ωB97X-D3(BJ) run on gas-phase ligand-exchange reaction WBr5 + SiH(CH3)3 → WHBr4 + SiBr(CH3)3 finished: length of the first reactant's tungsten–bromine bond undergoing reaction = 2.39 Å, W–Br Mayer bond order in the first reactant (reacting bond) = 1.20, Hirshfeld charge q_W in reactant 1 = 0.39 e, length of the reacting Si–H bond in the second reactant = 1.49 Å, Mayer bond order in reactant 2 of the Si–H bond involved in the reaction = 0.94, Hirshfeld charge on Si in the second reactant = 0.36 e